NbTi3O8 (space group C222), +0.5% biaxial strain in the (001) plane by PBE → volume 12.2 Å³ per atom
MgF₂ (space group Pbcn) by CHGNet 0.3.0 (machine-learned potential) → elastic Debye temperature 531.2 K [measured: MgF2 (tetragonal, P42/mnm): Debye temperature = 535 K (single crystal)]
RhCo2Al3 (space group P-3m1) by PBE → density of states within about 0.2 eV of the Fermi level 0.399 states/eV per atom, Drude plasma energy (mean over directions) 4.167 eV, Drude plasma energy (in the basal plane) 4.159 eV, Drude plasma energy (along c) 4.182 eV, resistivity times mean free path, ρλ (mean over directions) 17.23 10⁻¹⁶ Ω m², resistivity times mean free path, ρλ (in the basal plane) 17.24 10⁻¹⁶ Ω m²
ScInSi₂O₇ (space group C2), biaxially strained by -1% in the (010) plane by PBEsol → lattice constant a 6.505 Å, lattice constant b 8.681 Å, lattice constant c 4.670 Å, density 4.234 g/cm³, mean distance to the nearest neighbour 1.717 Å, shortest distance from Si to its first shell of neighbours 1.615 Å
HfSeTe, 2D sheet by HSE06 → electron affinity 4.63 eV
ordered Cd₀.₃₇₅Zn₀.₆₂₅ (space group Pmm2), P = 12 GPa by LDA → density of states within about 0.2 eV of the Fermi level 0.243 states/eV per atom
Rb4KNaAu2O2 (space group P4/mmm) by PBEsol → volume 29.6 Å³ per atom
HfMn₂ (space group P6₃/mmc) by r2SCAN → density of states within about 0.4 eV of the Fermi level 1.160 states/eV per atom
SnReS₂Se₂ (space group P3m1), biaxially strained by -2% in the (0001) plane by LDA → density of states within about 0.4 eV of the Fermi level 0.507 states/eV per atom
KBiHf₂O₆ (space group Pmm2), +1.5% strain applied along the [010] axis by SCAN → computed band gap 3.67 eV
calcite-type AlBO₃ by PBEsol (remark: without LO-TO splitting) → highest zone-center phonon frequency 1246 cm⁻¹
PtNiSi (space group P3m1) by vdW-DF-C09 → formation energy -0.52 eV per atom
Ti2WAl9 (space group P4/mmm), -2.4% uniaxial strain along [001] by PBEsol → density of states within about 0.4 eV of the Fermi level 0.603 states/eV per atom
ordered Rb₀.₅K₀.₅CdF₃ (space group Fm3̄m) by SevenNet-l3i5 (machine-learned potential) → longitudinal speed of sound in a polycrystal 4.511 km/s, transverse speed of sound in a polycrystal 2.328 km/s, elastic Debye temperature 295.8 K
Ge₂BiSb₃Te₈ (space group Cm) by HSE06@PBE (remark: doubtful: the step to a band edge, which was taken from another method's bands, may not hold here) → computed smallest direct gap 0.355 eV
Pb3Ti2SnO9 (space group P4mm), -2.4% biaxial strain in the (001) plane by PBEsol → energy relative to the unstrained cell 1.655 meV/atom, mean in-plane stress, positive in tension -1.028 GPa